Calculated properties

Within r2SCAN, Hf₂Si in I4/mcm (ε_biax = +1.2% in the (001) plane) is found to have a lowest zone-center optical phonon frequency (negative if imaginary) of 108.2 cm^-1. LaCN₂Br in P2₁/m was studied in PBEsol, where its lowest zone-center optical phonon frequency (negative if imaginary) equals 76.56 cm^-1, its mean electronic dielectric constant ε_∞ equals 5.285 and its static refractive index n(0) averaged over directions equals 2.299. Within PET-OMat-S (machine-learned potential), Pb₃SnSe₄ in P4/mmm is found to have a lowest zone-center optical phonon frequency (negative if imaginary) of -52.60 cm^-1. Co8N in Fm-3m (+3% shear strain between [001] and [110]) was studied in PBEsol, where its lowest zone-center optical phonon frequency (negative if imaginary) equals 112.2 cm^-1. SnSe₂ in R-3m (at p = 4.5 GPa) was studied in r2SCAN+rVV10, where its lowest zone-center optical phonon frequency (negative if imaginary) equals 114.5 cm^-1. Within HISS, NiAs-type RhBi in P63/mmc is found to have a lowest zone-center optical phonon frequency (negative if imaginary) of 109.6 cm^-1. Within PBEsol, CsSnCl₃ in I4/mcm is found to have a lowest zone-center optical phonon frequency (negative if imaginary) of -26.75 cm^-1. Within PBEsol, Rb2LiAlF6 in P-3m1 (-1% biaxial strain in the (11-20) plane) is found to have a lowest zone-center optical phonon frequency (negative if imaginary) of 38.95 cm^-1. Within r2SCAN, Ti₃Al₅ in Pmmm is found to have a lowest zone-center optical phonon frequency (negative if imaginary) of 190.3 cm^-1. CaZnAl in F-43m was studied in HSE06, where its lowest zone-center optical phonon frequency (negative if imaginary) equals 154.8 cm^-1. GaAsSSe₃ in P1 was studied in HSE06, where its lowest zone-center optical phonon frequency (negative if imaginary) equals 49.04 cm^-1. ZnYScAl in F-43m was studied in HISS, where its lowest zone-center optical phonon frequency (negative if imaginary) equals 148.6 cm^-1. V4Pt in R-3m was studied in PBEsol, where its lowest zone-center optical phonon frequency (negative if imaginary) equals 151.8 cm^-1. HfNb₃Ru₂N₆ in P3m1 was studied in PBEsol, where its lowest zone-center optical phonon frequency (negative if imaginary) equals -240.9 cm^-1. Within r2SCAN, NbPO5 in P4/nmm is found to have a lowest zone-center optical phonon frequency (negative if imaginary) of -27.62 cm^-1. BiSeBr in P2₁/m was studied in r2SCAN+D3(BJ), where its lowest zone-center optical phonon frequency (negative if imaginary) equals 37.37 cm^-1. RbCsCaH₄ in I4mm was studied in PET-MAD-S 1.6 (machine-learned potential), where its lowest zone-center optical phonon frequency (negative if imaginary) equals 55.97 cm^-1. Within HSE06, LaPtAsO6 in P312 is found to have a lowest zone-center optical phonon frequency (negative if imaginary) of 117.0 cm^-1. Within HSE06, AlB2-type ZrB₂ is found to have a lowest zone-center optical phonon frequency (negative if imaginary) of 470.3 cm^-1. Within HSE06, Lu₂In in P6₃/mmc is found to have a lowest zone-center optical phonon frequency (negative if imaginary) of 49.03 cm^-1. Within r2SCAN, Rb2NaInCl4 in P2/m (on the lattice of Rb2NaInBr4) is found to have a lowest zone-center optical phonon frequency (negative if imaginary) of -50.39 cm^-1, a mean electronic dielectric constant ε_∞ of 2.590 and a static refractive index n(0) averaged over directions of 1.609. Within LDA, HfIrSb in F-43m (lattice fixed to that of TiIrSb) is found to have a lowest zone-center optical phonon frequency (negative if imaginary) of 189.4 cm^-1. Within HSE06, CaPdAl₆ in P4/mmm (ε_biax = -2.4% in the (001) plane) is found to have a lowest zone-center optical phonon frequency (negative if imaginary) of 110.1 cm^-1. Mg₂SnZnO₄ in Pmm2 was studied in r2SCAN+rVV10, where its lowest zone-center optical phonon frequency (negative if imaginary) equals 99.39 cm^-1. Within HSE06, HgYAuGa in F-43m (lattice fixed to that of MgYAuGa) is found to have a lowest zone-center optical phonon frequency (negative if imaginary) of 84.12 cm^-1. Hg₆S₃Se₂Te in P3m1 (lattice fixed to that of Cd₆S₃Se₂Te) was studied in MACE-MPA-0 (machine-learned potential), where its lowest zone-center optical phonon frequency (negative if imaginary) equals 14.56 cm^-1. BaSrCa2Sb2O in I4mm was studied in vdW-DF3-opt2, where its lowest zone-center optical phonon frequency (negative if imaginary) equals 64.21 cm^-1. Within PBEsol, CsK₃AuCl₃ in Pm-3m (ε_biax = -3% in the (111) plane) is found to have a lowest zone-center optical phonon frequency (negative if imaginary) of 20.46 cm^-1, a mean electronic dielectric constant ε_∞ of 2.787, a static refractive index n(0) averaged over directions of 1.669 and a birefringence (n_e − n_o) of 0.006. Within r2SCAN, In4NPAs2 in R3m (-1% uniaxial strain along [1-100]) is found to have a lowest zone-center optical phonon frequency (negative if imaginary) of 34.97 cm^-1. MnInAl2 in I4/mmm was studied in PBEsol, where its lowest zone-center optical phonon frequency (negative if imaginary) equals 111.0 cm^-1. In₇Sn₂ in P-31m (ε_biax = +1.6% in the (11-20) plane) was studied in PBEsol, where its lowest zone-center optical phonon frequency (negative if imaginary) equals 28.74 cm^-1. AgIn₂S₃I in Cm was studied in HSE06, where its lowest zone-center optical phonon frequency (negative if imaginary) equals 23.13 cm^-1.